Relaxed structures from a DFT study of C on In's site at the P core of the 90° Shockley partial in InP (F-43m)

They can include metastable forms and reference structures, such as a clean host or a free molecule. Learned potentials proposed many of the starting structures, and made any amorphous part.

The defect in the dipole's cell (CIn287P288, charge +1, net moment 2 μB), relaxed in r2SCAN:
576
Lattice="20.4103 -20.5032 0.021 22.9027 20.5032 -0.0398 0 0 16.707" pbc="T T T"
P 11.416 -10.689 0.018
P 25.869 -10.654 0.008
In 21.092 -9.826 0.006
In 28.271 -9.82 0.011
P 21.143 -7.264 0.007
P 28.287 -7.268 0.028
In 8.951 -6.38 0.013
In 23.555 -6.402 0.009
P 8.851 -3.822 0.013
P 16.491 -3.849 -0.003
P 23.694 -3.839 0.012
In 18.938 -2.991 0.005
In 26.097 -2.96 0.026
P 19.37 -0.456 -0.003
In 8.181 0.408 0.041
P 36.864 2.932 -0.013
P 22.069 2.989 -0.004
P 15.006 3.111 -0.01
In 17.378 3.917 0
In 24.485 3.866 0
P 31.884 6.317 0.03
P 24.598 6.42 -0.006
P 17.439 6.458 -0.003
In 34.302 7.227 -0.013
In 19.833 7.291 -0.009
In 27.019 7.263 0.003
P 12.645 9.807 -0.004
P 19.839 9.839 -0.015
P 27.053 9.823 -0.012
In 22.235 10.697 -0.023
In 29.475 10.67 0.001
P 29.442 13.235 -0.023
In 30.677 -6.428 0.077
P 30.733 -3.87 0.093
P 3.533 -0.445 0.064
In 31.858 3.729 0.097
In 14.548 0.599 0.206
In 33.128 -3.049 0.268
P 33.927 -0.61 0.935
In 12.053 0.602 1.456
P 36.006 -0.631 1.745
P 12.759 -3.727 1.932
In 12.675 -6.309 2.031
In 25.377 0.447 2.024
In 40.849 0.44 2.028
P 11.424 3.043 2.017
In 6.747 3.893 2.034
In 13.782 3.954 2.046
In 9.057 7.284 2.035
P 18.555 13.238 2.03
In 20.948 14.096 2.037
P 20.774 16.65 1.982
In 23.179 17.505 2.011
P 22.845 20.056 2.044
P 17.619 -17.514 2.079
In 20.031 -16.654 2.091
P 19.909 -14.099 2.093
P 27.079 -14.064 2.075
In 15.03 -13.273 2.098
In 22.315 -13.246 2.096
P 15.039 -10.693 2.094
P 22.282 -10.688 2.095
P 29.442 -10.68 2.091
In 31.849 -9.898 2.1
In 10.217 -9.779 2.112
In 17.466 -9.831 2.097
In 24.68 -9.825 2.1
P 31.838 -7.364 2.121
P 17.523 -7.262 2.103
P 24.712 -7.269 2.103
P 10.235 -7.189 2.098
In 19.951 -6.41 2.1
In 27.108 -6.425 2.113
P 27.205 -3.866 2.118
P 5.217 -3.825 2.095
P 20.105 -3.847 2.109
In 36.495 -3.15 2.051
In 22.529 -2.971 2.103
In 7.64 -2.926 2.137
In 15.288 -2.935 2.065
P 30.045 -0.508 2.058
P 15.916 -0.446 2.116
P 22.941 -0.43 2.076
In 4.782 0.426 2.131
In 18.285 0.429 2.109
P 4.388 2.971 2.071
P 18.507 2.985 2.084
P 25.701 2.992 2.079
In 35.543 3.716 2.08
In 28.158 3.819 2.09
In 20.901 3.857 2.09
P 35.507 6.312 2.068
P 21.005 6.412 2.08
P 28.242 6.385 2.085
P 13.838 6.486 2.086
In 30.681 7.217 2.125
In 16.233 7.307 2.067
In 23.406 7.282 2.084
P 23.435 9.84 2.069
P 30.709 9.802 2.089
P 16.218 9.859 2.056
In 18.619 10.684 2.06
In 25.846 10.696 2.074
P 25.81 13.257 2.055
In 28.227 14.116 2.067
In 34.216 -6.531 2.17
In 29.594 -3.042 2.18
P 7.239 -0.385 2.258
P 33.028 2.884 2.256
P 34.143 -3.998 2.358
In 32.346 0.426 2.681
P 12.327 -0.427 3.843
P 39.573 -0.44 4.048
In 37.097 0.425 3.984
P 37.699 -3.908 4.143
In 11.64 -2.894 4.085
In 1.149 0.428 4.149
In 28.828 0.43 4.083
P 14.92 2.98 4.119
P 36.852 2.967 4.145
P 7.872 3.099 4.145
In 39.292 3.834 4.124
In 17.306 3.853 4.149
In 10.253 3.952 4.104
P 10.251 6.488 4.125
P 19.816 9.817 4.143
In 22.214 10.685 4.149
P 22.163 13.243 4.124
In 17.392 14.042 4.148
In 24.568 14.095 4.135
P 24.414 16.65 4.107
In 19.633 17.521 4.096
P 21.228 -17.525 4.177
In 23.627 -16.665 4.185
P 16.278 -14.109 4.179
P 23.505 -14.11 4.184
In 18.698 -13.251 4.181
In 25.897 -13.252 4.18
P 11.424 -10.685 4.194
P 18.678 -10.69 4.182
P 25.851 -10.701 4.185
In 28.245 -9.871 4.184
In 13.839 -9.776 4.174
In 21.091 -9.834 4.185
P 21.141 -7.274 4.187
P 28.246 -7.331 4.194
P 13.869 -7.189 4.153
In 30.66 -6.6 4.219
In 16.321 -6.373 4.189
In 23.545 -6.405 4.193
In 9.029 -6.252 4.188
P 30.634 -4.078 4.228
P 16.447 -3.806 4.197
P 23.688 -3.847 4.196
P 9.065 -3.643 4.193
In 3.923 -2.998 4.167
In 18.92 -2.973 4.2
In 26.089 -2.983 4.213
P 3.56 -0.449 4.188
P 19.368 -0.437 4.238
P 26.443 -0.438 4.161
In 14.714 0.41 4.174
In 21.799 0.437 4.198
P 29.356 2.948 4.203
P 22.081 2.988 4.177
In 24.502 3.857 4.172
P 31.881 6.348 4.247
P 17.397 6.411 4.153
P 24.613 6.419 4.168
In 34.313 7.23 4.165
In 12.646 7.3 4.17
In 19.797 7.263 4.157
In 27.035 7.277 4.17
P 12.638 9.835 4.182
P 27.078 9.846 4.16
In 15.049 10.618 4.182
In 29.505 10.714 4.171
P 15.025 13.152 4.202
P 29.509 13.3 4.151
In 31.852 3.773 4.345
In 8.351 0.584 4.385
In 32.923 -3.125 4.462
P 32.258 -0.641 5.14
In 10.857 0.616 5.615
P 30.187 -0.637 5.982
P 36.136 -0.514 6.117
In 40.832 0.431 6.134
In 36.519 -3.065 6.23
P 11.419 3.056 6.173
In 13.796 3.888 6.194
P 13.828 6.434 6.245
P 20.986 6.411 6.25
In 9.062 7.285 6.227
In 23.394 7.275 6.248
P 23.422 9.834 6.239
In 18.634 10.648 6.24
In 25.838 10.684 6.243
P 18.602 13.194 6.218
P 25.794 13.244 6.226
In 20.975 14.096 6.217
In 28.213 14.097 6.23
P 20.83 16.653 6.192
In 23.218 17.518 6.207
P 22.862 20.07 6.189
P 17.604 -17.52 6.255
In 20.022 -16.664 6.265
P 19.905 -14.106 6.272
P 27.082 -14.064 6.282
In 22.312 -13.252 6.274
In 15.076 -13.228 6.269
P 15.059 -10.66 6.258
P 22.28 -10.692 6.275
P 29.451 -10.675 6.272
In 31.855 -9.87 6.3
In 10.217 -9.779 6.281
In 17.486 -9.817 6.271
In 24.678 -9.828 6.271
P 17.541 -7.254 6.266
P 24.714 -7.273 6.28
P 31.851 -7.334 6.324
P 10.232 -7.189 6.275
In 34.25 -6.539 6.313
In 19.968 -6.404 6.28
In 27.116 -6.447 6.287
In 12.672 -6.318 6.263
P 27.209 -3.894 6.305
P 5.193 -3.849 6.251
P 20.135 -3.846 6.282
P 12.742 -3.729 6.267
In 29.606 -3.13 6.317
In 22.57 -2.979 6.308
In 7.609 -2.94 6.257
In 15.247 -2.941 6.303
P 7.038 -0.439 6.349
P 22.958 -0.436 6.29
In 4.653 0.423 6.313
In 18.137 0.444 6.302
In 25.369 0.456 6.285
P 4.387 2.979 6.261
P 18.465 2.991 6.252
P 25.69 3.001 6.272
In 35.645 3.836 6.279
In 6.755 3.891 6.26
In 20.879 3.852 6.253
In 28.131 3.854 6.264
P 28.232 6.412 6.27
P 35.56 6.397 6.254
In 30.669 7.246 6.32
In 16.229 7.252 6.252
P 16.241 9.792 6.267
P 30.703 9.824 6.272
P 34.207 -4.003 6.427
P 15.665 -0.395 6.39
P 33.226 2.928 6.437
In 33.864 0.453 6.819
P 10.707 -0.414 8.046
In 29.156 0.437 8.218
In 37.375 0.388 8.15
P 13.897 -7.239 8.33
P 37.701 -3.94 8.304
In 11.288 -2.927 8.268
P 39.763 -0.456 8.264
P 26.671 -0.428 8.299
P 36.883 2.921 8.342
P 7.938 2.993 8.333
P 22.059 2.996 8.347
P 29.397 2.974 8.333
P 14.943 3.138 8.339
In 39.294 3.846 8.32
In 10.285 3.921 8.268
In 17.359 3.901 8.348
In 24.479 3.872 8.348
P 24.591 6.426 8.345
P 10.252 6.461 8.314
In 34.307 7.237 8.347
In 12.65 7.272 8.335
In 19.818 7.283 8.343
P 19.828 9.833 8.342
P 27.049 9.829 8.34
In 22.226 10.696 8.331
P 29.443 13.246 8.331
P 22.173 13.253 8.318
In 17.404 14.022 8.299
In 24.58 14.103 8.319
P 24.446 16.66 8.303
In 19.635 17.49 8.295
P 21.223 -17.522 8.355
In 23.619 -16.657 8.364
P 16.285 -14.096 8.361
P 23.514 -14.097 8.362
In 18.706 -13.239 8.363
In 25.894 -13.195 8.354
P 11.418 -10.681 8.375
P 18.686 -10.675 8.364
P 25.878 -10.647 8.36
In 13.845 -9.813 8.353
In 21.103 -9.819 8.367
In 28.28 -9.81 8.356
P 21.164 -7.256 8.372
P 28.316 -7.259 8.372
In 8.956 -6.372 8.365
In 16.338 -6.405 8.357
In 23.578 -6.391 8.38
In 30.713 -6.421 8.406
P 30.836 -3.862 8.424
P 8.861 -3.807 8.364
P 16.486 -3.845 8.355
P 23.773 -3.83 8.397
In 3.958 -2.985 8.354
In 18.936 -2.989 8.362
In 26.207 -2.966 8.432
P 3.545 -0.444 8.422
P 19.349 -0.448 8.354
In 1.116 0.426 8.352
In 8.253 0.43 8.403
In 21.763 0.448 8.35
P 31.891 6.321 8.404
P 17.418 6.444 8.354
In 27.015 7.267 8.356
P 12.645 9.811 8.357
In 15.048 10.619 8.359
In 29.472 10.68 8.357
P 15.032 13.15 8.367
In 14.643 0.631 8.503
In 31.888 3.729 8.496
In 33.294 -3.217 8.664
P 33.99 -0.686 9.204
In 11.931 0.628 9.997
P 36.047 -0.69 10.059
P 12.743 -3.745 10.296
P 17.63 -17.509 10.438
In 20.04 -16.646 10.446
P 19.921 -14.091 10.449
P 27.087 -14.045 10.428
In 15.029 -13.28 10.449
P 15.039 -10.697 10.447
P 29.459 -10.653 10.442
In 12.669 -6.33 10.389
In 36.415 -3.253 10.39
In 15.259 -2.966 10.419
In 22.54 -2.967 10.447
P 30.086 -0.469 10.413
P 22.951 -0.424 10.426
In 18.239 0.443 10.448
In 40.851 0.444 10.384
In 25.398 0.452 10.372
P 4.4 2.98 10.426
P 18.483 2.993 10.439
P 25.696 2.998 10.425
P 11.414 3.086 10.384
In 35.542 3.698 10.43
In 28.152 3.819 10.438
In 6.756 3.912 10.396
In 20.888 3.862 10.438
In 13.784 3.97 10.442
P 35.506 6.299 10.419
P 20.993 6.416 10.435
P 28.238 6.386 10.437
P 13.835 6.494 10.444
In 9.063 7.308 10.397
In 23.397 7.284 10.435
P 23.43 9.843 10.424
P 30.703 9.804 10.445
In 18.628 10.675 10.432
In 25.843 10.698 10.428
P 18.57 13.224 10.424
P 25.809 13.26 10.413
In 20.958 14.088 10.41
In 28.227 14.122 10.423
P 20.818 16.643 10.396
In 23.209 17.509 10.393
P 22.847 20.058 10.395
In 22.327 -13.232 10.451
P 22.307 -10.673 10.452
In 10.212 -9.783 10.468
In 17.466 -9.831 10.451
In 24.708 -9.804 10.457
In 31.86 -9.849 10.458
P 17.526 -7.26 10.458
P 31.893 -7.311 10.466
P 10.227 -7.192 10.454
P 24.771 -7.245 10.463
In 19.954 -6.407 10.454
In 27.176 -6.394 10.469
In 34.285 -6.442 10.46
P 5.222 -3.818 10.454
P 20.112 -3.843 10.458
P 27.415 -3.841 10.521
In 7.645 -2.919 10.49
P 15.83 -0.449 10.483
In 4.801 0.433 10.481
In 30.677 7.22 10.484
In 16.242 7.285 10.451
P 16.234 9.827 10.464
In 29.857 -3.003 10.595
P 7.269 -0.373 10.6
P 33.054 2.773 10.637
P 34.084 -3.993 10.878
In 32.446 0.236 11.002
P 12.355 -0.455 12.281
In 37.074 0.42 12.274
P 39.555 -0.436 12.396
P 21.239 -17.512 12.532
In 23.637 -16.645 12.537
P 16.276 -14.11 12.532
P 23.528 -14.086 12.537
In 18.698 -13.249 12.534
In 25.921 -13.209 12.534
P 11.42 -10.701 12.546
P 18.682 -10.688 12.534
P 25.907 -10.647 12.539
In 13.833 -9.787 12.527
In 21.097 -9.83 12.535
In 28.307 -9.78 12.534
P 21.154 -7.269 12.535
P 13.864 -7.199 12.51
In 16.314 -6.375 12.539
In 23.561 -6.399 12.535
In 9.025 -6.257 12.547
P 37.651 -3.905 12.512
P 16.433 -3.804 12.547
P 23.712 -3.842 12.53
In 3.93 -2.992 12.532
In 18.905 -2.971 12.537
In 26.118 -2.978 12.52
In 11.625 -2.931 12.455
P 3.549 -0.446 12.522
P 26.467 -0.432 12.508
In 1.141 0.438 12.498
In 21.77 0.44 12.528
In 28.864 0.423 12.452
P 14.925 2.992 12.497
P 22.071 2.99 12.52
P 36.853 2.961 12.492
P 7.872 3.109 12.505
In 39.29 3.834 12.477
In 17.316 3.854 12.532
In 24.492 3.86 12.516
In 10.25 3.965 12.508
P 17.403 6.408 12.537
P 24.608 6.42 12.516
P 10.254 6.501 12.484
In 34.307 7.211 12.515
In 12.65 7.311 12.533
In 19.802 7.262 12.525
In 27.03 7.275 12.521
P 12.638 9.846 12.534
P 19.822 9.815 12.516
P 27.076 9.844 12.511
In 22.219 10.682 12.513
In 29.501 10.717 12.525
P 22.169 13.238 12.496
P 29.505 13.301 12.506
In 17.37 14.05 12.523
In 24.571 14.094 12.498
P 24.426 16.649 12.486
In 19.591 17.525 12.465
P 28.383 -7.21 12.551
In 30.831 -6.451 12.591
P 9.055 -3.645 12.553
P 19.326 -0.43 12.574
In 14.728 0.434 12.599
P 29.338 2.945 12.555
P 31.879 6.314 12.591
In 15.038 10.661 12.557
P 14.991 13.199 12.561
In 8.355 0.593 12.745
In 31.835 3.73 12.665
P 31.096 -3.828 12.779
C 32.461 -2.895 13.559
P 32.244 -1.069 13.639
In 10.834 0.596 14.028
P 30.147 -0.673 14.39
P 33.774 -3.71 14.536
In 36.297 -2.982 14.455
P 36.125 -0.443 14.461
In 40.809 0.43 14.485
P 11.435 3.042 14.544
P 22.845 20.076 14.537
P 17.6 -17.52 14.609
In 20.019 -16.664 14.617
P 19.905 -14.106 14.623
P 27.081 -14.057 14.636
In 15.054 -13.253 14.62
In 22.313 -13.251 14.624
P 15.048 -10.68 14.611
P 22.284 -10.692 14.625
P 29.447 -10.661 14.627
In 10.216 -9.786 14.632
In 17.475 -9.827 14.619
In 24.683 -9.831 14.62
P 17.532 -7.262 14.613
P 24.72 -7.278 14.625
P 10.232 -7.196 14.63
In 27.123 -6.465 14.628
In 19.958 -6.409 14.62
In 34.13 -6.362 14.572
In 12.671 -6.319 14.621
P 5.196 -3.852 14.61
P 27.162 -3.915 14.635
P 20.114 -3.85 14.614
P 12.743 -3.729 14.633
In 22.541 -2.977 14.619
In 7.605 -2.929 14.622
P 22.938 -0.435 14.615
In 25.348 0.46 14.611
P 4.381 2.984 14.613
P 18.483 2.983 14.617
P 25.676 3.003 14.617
In 20.89 3.847 14.61
In 35.597 3.777 14.616
In 6.748 3.896 14.62
In 13.818 3.881 14.6
In 28.116 3.85 14.617
P 13.832 6.432 14.6
P 20.997 6.405 14.609
P 28.228 6.407 14.619
P 35.538 6.351 14.604
In 9.059 7.296 14.585
In 16.224 7.275 14.625
In 23.402 7.27 14.605
P 16.231 9.824 14.634
P 23.431 9.828 14.598
P 30.702 9.817 14.618
In 18.63 10.659 14.604
In 25.843 10.68 14.599
P 18.583 13.207 14.592
P 25.8 13.239 14.583
In 20.961 14.098 14.577
In 28.215 14.096 14.588
P 20.801 16.655 14.55
In 23.195 17.523 14.566
In 31.854 -9.882 14.652
P 31.826 -7.342 14.714
In 29.532 -3.15 14.688
In 15.249 -2.924 14.661
P 6.993 -0.436 14.673
In 4.623 0.425 14.65
In 18.128 0.438 14.674
In 30.666 7.239 14.656
P 15.672 -0.385 14.792
P 33.171 2.82 14.754
In 33.815 0.349 15.185
P 10.568 -0.445 16.389
In 37.353 0.405 16.525
P 37.522 -3.899 16.557
In 39.93 -3.016 16.62
In 11.269 -2.915 16.621
P 39.734 -0.453 16.621
P 26.613 -0.433 16.641
In 29.098 0.412 16.613
In 10.286 3.907 16.639
In 17.347 14.061 16.642
P 24.44 16.659 16.648
P 21.216 -17.526 16.708
In 23.61 -16.66 16.717
P 16.277 -14.098 16.713
P 23.508 -14.101 16.715
In 18.699 -13.243 16.713
In 25.889 -13.203 16.71
P 18.677 -10.681 16.712
In 13.841 -9.816 16.705
P 13.897 -7.243 16.684
In 16.338 -6.406 16.707
In 3.951 -2.985 16.705
In 1.105 0.423 16.702
In 21.772 0.442 16.695
P 7.932 2.984 16.681
P 29.372 2.953 16.681
In 39.283 3.846 16.669
P 10.254 6.454 16.66
In 12.654 7.266 16.689
In 15.009 10.723 16.68
P 14.929 13.3 16.665
P 22.176 13.253 16.666
In 24.581 14.103 16.67
